First-principles data

Task: estimate the r2SCAN meta-GGA result for Na2PdH4 [I4/mmm].
Answer: Na root mean square displacement (1D RMSD) at 0 K 0.074 Å, Pd root mean square displacement (1D RMSD) at 0 K 0.045 Å and H root mean square displacement (1D RMSD) at 0 K 0.151 Å

Q: What does r²SCAN+rVV10 give for AgAlSiTe4 [I-4]?
A: The Ag root mean square displacement (1D RMSD) at 0 K is 0.050 Å, the Al root mean square displacement (1D RMSD) at 0 K is 0.056 Å, the Si root mean square displacement (1D RMSD) at 0 K is 0.051 Å and the Te root mean square displacement (1D RMSD) at 0 K is 0.041 Å.